Simulation summary

rock-salt HgO (Fm-3m), at 16 GPa by AM05 => density of states within about 0.2 eV of the Fermi energy 0.350 states/eV per atom, mean magnitude of the group velocity on the Fermi surface 3.576 10⁵ m/s
tetragonal CuPt₅P (P4/mmm), at the lattice parameters of Pt₅AgP by PBEsol => density of states within about 0.2 eV of the Fermi energy 0.817 states/eV per atom, Hill-averaged shear modulus GH 63.10 GPa, aggregate Young's modulus Y (VRH) 171.1 GPa, C11 267.8 GPa, C12 188.5 GPa, C13 150.5 GPa
rhombohedral GaV₆N (R3̄) by SCAN+rVV10 => density of states within about 0.2 eV of the Fermi energy 0.905 states/eV per atom
Au5Zn3 (P4/mmm), +1.5% biaxial strain in the (001) plane, other dimensions held by LDA => density of states within about 0.2 eV of the Fermi energy 0.236 states/eV per atom
orthorhombic V₃Ta₃Ti₂ (Immm), under an applied pressure of 10 GPa by N12 => density of states within about 0.2 eV of the Fermi energy 1.574 states/eV per atom
tetragonal Rh₂ScYbTe₂ (P4̄m2), (001)-plane biaxial strain: +1% by HSE06 => density of states within about 0.2 eV of the Fermi energy 0.384 states/eV per atom
orthorhombic InPd₂Sr (Pmma) by r2SCAN => density of states within about 0.2 eV of the Fermi energy 0.378 states/eV per atom, E − E(P63/mmc) 27.57 meV per atom
tetragonal CoTa (P4/mmm), at the lattice parameters of TaPd by SCAN => density of states within about 0.2 eV of the Fermi energy 1.023 states/eV per atom, mean magnitude of the group velocity on the Fermi surface 4.331 10⁵ m/s, spin polarisation in the vicinity of the Fermi level -19.19 %, maximum local spin moment 1.502 Bohr magnetons